Simulation summary

- C11H8ClN3O (P-1): r2SCAN+rVV10 shifted to the HSE06 gap long-wavelength index of refraction 1.87, optical dielectric constant 3.51, n at 589 nm 1.95, long-wavelength birefringence 0.596, birefringence Δn at 589 nm 0.715, Abbe's number 13
- LuAP perovskite: r2SCAN shifted to the HSE06 gap long-wavelength index of refraction 1.92, optical dielectric constant 3.69, n at 589 nm 1.94, long-wavelength birefringence 0.030, birefringence Δn at 589 nm 0.032, Abbe's number 65 [lab value: refractive index 1.94 (298 K, Ce-activated)]
- BiAlS3 (P21/c, monoclinic): r2SCAN+rVV10 shifted to the HSE06 gap long-wavelength index of refraction 2.73, optical dielectric constant 7.45, n at 589 nm 2.97, long-wavelength birefringence 0.234, birefringence Δn at 589 nm 0.330, Abbe's number 8.6
- FrAg(NO3)2 (C2/m, monoclinic): r2SCAN shifted to the HSE06 gap long-wavelength index of refraction 1.68, optical dielectric constant 2.81, n at 589 nm 1.70, long-wavelength birefringence 0.137, birefringence Δn at 589 nm 0.149, Abbe's number 38
- Li2YbGeOS3 (Cm, monoclinic): r2SCAN shifted to the HSE06 gap with spin–orbit coupling long-wavelength index of refraction 2.32, optical dielectric constant 5.37, n at 589 nm 2.97, long-wavelength birefringence 0.166, birefringence Δn at 589 nm 0.319, energy at which direct absorption first reaches 1 per micrometre 2.07 eV
- C34H32CoN6O6 (P-1, triclinic): r2SCAN+rVV10 shifted to the HSE06 gap long-wavelength index of refraction 1.80, optical dielectric constant 3.23, n at 589 nm 1.94, long-wavelength birefringence 0.258, birefringence Δn at 589 nm 0.514, energy at which direct absorption first reaches 1 per micrometre 2.25 eV
- FeNbO3F (P21/m): r2SCAN+U shifted to the HSE06 gap long-wavelength index of refraction 2.04, optical dielectric constant 4.18, n at 589 nm 2.11, long-wavelength birefringence 0.175, birefringence Δn at 589 nm 0.191, Abbe's number 22
- LaGdO2Cl2 (P4mm): r2SCAN shifted to the HSE06 gap long-wavelength index of refraction 1.97, optical dielectric constant 3.89, n at 589 nm 2.00, long-wavelength birefringence 0.034, birefringence Δn at 589 nm 0.036, Abbe's number 45
- RbNaPuF6 (P-31c, trigonal): r2SCAN shifted to the HSE06 gap long-wavelength index of refraction 1.40, optical dielectric constant 1.97, n at 589 nm 1.41, long-wavelength birefringence 0.032, birefringence Δn at 589 nm 0.033, Abbe's number 75
- Na2Mn2Cl7 (C2/m, monoclinic): r2SCAN+U+rVV10 shifted to the HSE06 gap long-wavelength index of refraction 2.22, optical dielectric constant 4.93, n at 589 nm 1.17, long-wavelength birefringence 1.199, birefringence Δn at 589 nm 1.400, energy at which direct absorption first reaches 1 per micrometre 1.22 eV
- YAcO2S (P4mm): r2SCAN shifted to the HSE06 gap long-wavelength index of refraction 2.05, optical dielectric constant 4.18, n at 589 nm 2.10, long-wavelength birefringence 0.009, birefringence Δn at 589 nm 0.009, Abbe's number 27
- CaIn2F6 (C2/c): r2SCAN shifted to the HSE06 gap long-wavelength index of refraction 1.73, optical dielectric constant 3.00, n at 589 nm 1.78, long-wavelength birefringence 0.173, birefringence Δn at 589 nm 0.230, Abbe's number 19
- K2NaCrCl6 (Fm-3m): r2SCAN+U+rVV10 shifted to the HSE06 gap long-wavelength index of refraction 1.73, optical dielectric constant 2.98, n at 589 nm 1.76, Abbe's number 28, energy at which direct absorption first reaches 1 per micrometre 4.27 eV, calculated E_onset − Eg 0.38 eV
- Cs2NaMo3F12 (R-3m, rhombohedral): r2SCAN+U shifted to the HSE06 gap long-wavelength index of refraction 1.53, optical dielectric constant 2.35, n at 589 nm 1.55, long-wavelength birefringence 0.028, birefringence Δn at 589 nm 0.029, Abbe's number 53
- barium manganate (P212121, orthorhombic): r2SCAN+U shifted to the HSE06 gap long-wavelength index of refraction 2.19, optical dielectric constant 4.79, n at 589 nm 1.73, long-wavelength birefringence 0.047, birefringence Δn at 589 nm 0.613, energy at which direct absorption first reaches 1 per micrometre 1.89 eV
- KCoRhSe3 (P21/m, monoclinic): r2SCAN shifted to the HSE06 gap long-wavelength index of refraction 2.93, optical dielectric constant 8.57, n at 589 nm 3.32, long-wavelength birefringence 0.638, birefringence Δn at 589 nm 0.954, energy at which direct absorption first reaches 1 per micrometre 1.94 eV
- Rb2WBr2Cl4 (I4/mmm): r2SCAN+U+rVV10 shifted to the HSE06 gap long-wavelength index of refraction 1.93, optical dielectric constant 3.72, n at 589 nm 2.02, long-wavelength birefringence 0.009, birefringence Δn at 589 nm 0.040, energy at which direct absorption first reaches 1 per micrometre 2.98 eV
- Se (C2/m): r2SCAN+rVV10 shifted to the HSE06 gap long-wavelength index of refraction 4.90, optical dielectric constant 24.0, n at 589 nm 3.81, long-wavelength birefringence 2.703, birefringence Δn at 589 nm 0.836, energy at which direct absorption first reaches 1 per micrometre 1.16 eV [lab value: Se (amorphous): refractive index 2.46, electronic permittivity 6.6 (298 K); Se (trigonal, P3121): size of the birefringence 1.04]
- Ag2Cr2TiS6 (P-31m, trigonal): r2SCAN shifted to the HSE06 gap long-wavelength index of refraction 3.25, optical dielectric constant 10.6, n at 589 nm 4.09, long-wavelength birefringence 0.099, birefringence Δn at 589 nm 0.855, energy at which direct absorption first reaches 1 per micrometre 1.77 eV
- Rb4La3PuO8 (R-3m, rhombohedral): r2SCAN shifted to the HSE06 gap long-wavelength index of refraction 1.88, optical dielectric constant 3.55, n at 589 nm 1.95, long-wavelength birefringence 0.108, birefringence Δn at 589 nm 0.135, energy at which direct absorption first reaches 1 per micrometre 2.50 eV
- NaBeAsO4 (I-4, tetragonal): r2SCAN shifted to the HSE06 gap long-wavelength index of refraction 1.61, optical dielectric constant 2.59, n at 589 nm 1.63, long-wavelength birefringence 0.010, birefringence Δn at 589 nm 0.010, Abbe's number 62
- Ba2Mg3F10 (C2/m, monoclinic): r2SCAN shifted to the HSE06 gap long-wavelength index of refraction 1.48, optical dielectric constant 2.19, n at 589 nm 1.49, long-wavelength birefringence 0.007, birefringence Δn at 589 nm 0.008, Abbe's number 110
- K2PuO2F4 (C2/m): r2SCAN shifted to the HSE06 gap long-wavelength index of refraction 1.60, optical dielectric constant 2.57, n at 589 nm 1.62, long-wavelength birefringence 0.233, birefringence Δn at 589 nm 0.243, Abbe's number 51
- Cs3Cu2Br5 (Pnma): r2SCAN+rVV10 shifted to the HSE06 gap long-wavelength index of refraction 1.77, optical dielectric constant 3.13, n at 589 nm 1.80, long-wavelength birefringence 0.028, birefringence Δn at 589 nm 0.031, Abbe's number 32